Simulation summary

β-Si3N4(0001) functionalized with NH2 at 6.0/nm² and NH at 6.0/nm², band of the symmetric N-H stretch of NH2 bonded to Si (one mode per cell) at the reacting site after the step N-H* + Hf(NMe2)4 → N-Hf(NMe2)3* + HNMe2, computational cell 1.5 nm² in area by rev-vdW-DF2 (remark: not checked against measurements; the product may have lower forms) -> out-of-plane IR intensity per cell 0.7 km/mol
Q³ α-cristobalite SiO2(101) surface (4.9 SiOH nm⁻²), band of the symmetric C-H stretch of CH2 bonded to C and Zn (one mode per cell) at the reacting site after the step O-SiMe3* + ZnEt2 → O-ZnEt* + SiMe3Et (earlier: SiMe3(NMe2) binds at O-H and loses NMe2 as HNMe2), computational cell 1.6 nm² in area by rev-vdW-DF2 (remark: not checked against measurements; the product may have lower forms) -> out-of-plane IR intensity per cell 4.6 km/mol
clean Mo(110) surface, band of the symmetric Mo-F stretch of F bonded to three Mo (3 modes per cell) at the reacting site after the step WF4* → WF3* + F* (earlier: WF6 dissociates at its bond to F, then the fragment gives F to the face), computational cell 1.1 nm² in area by DFT-PBEsol (remark: not checked against measurements; the product may have lower forms) -> out-of-plane IR intensity per cell 7.4 km/mol
OH/H-terminated Si(100)-(2×1) (one of each per dimer, all OH on the same side of the dimer row), band of the rock of CH3 bonded to C (mixed with the C-C stretch of CH3 bonded to C; N-C stretch of CH2 bonded to C and N; the 2nd highest in wavenumber of 3 such; one mode per cell) at the reacting site after the step O-H* + Hf(NEtMe)4 → O-Hf(NEtMe)3* + HNEtMe, computational cell 1.2 nm² in area by r2SCAN+rVV10 (remark: not checked against measurements; the product may have lower forms) -> out-of-plane IR intensity per cell 19 km/mol
clean Ru(0001) surface, band of the Al-C stretch of CH3 bonded to Al (one mode per cell) at the reacting site before the step AlMe2* → AlMe* + Me* (earlier: AlMe3 monomer dissociates at its bond to Me), computational cell 1.0 nm² in area by r2SCAN+rVV10 (remark: not checked against measurements; one Me had left the Al atom beforehand, which the equation doesn't show; other bonds also changed, which the equation doesn't show) -> out-of-plane IR intensity per cell 30 km/mol
hydroxylated m-HfO2(001) with 7.6 bridging OH/nm², band of the O-H stretch of hydrogen-bonded OH bonded to two Hf (one mode per cell) at the reacting site before the step O-H* + O-MoO2Cl* → (O)2MoO2* + HCl (earlier: MoO2Cl2 binds at O-H and loses Cl as HCl), computational cell 1.1 nm² in area by r2SCAN+rVV10 (remark: not checked against measurements) -> out-of-plane IR intensity per cell 2.6 km/mol
amorphous InGaZnO4 surface with 6.9 OH groups per nm², band of the Ga-O stretch of O bonded to two Ga and In (one mode per cell) at the reacting site before the step O-GaMe2* + H2O → O-GaMe(OH)* + CH4 (earlier: GaMe3 binds at O-H and loses Me as CH4), computational cell 1.2 nm² in area by DFT-PBEsol (remark: not checked against measurements; one small patch, and a learned potential made the glass; noisy force constants; rough, from few k-points) -> in-plane IR intensity per cell (x + y) 340 km/mol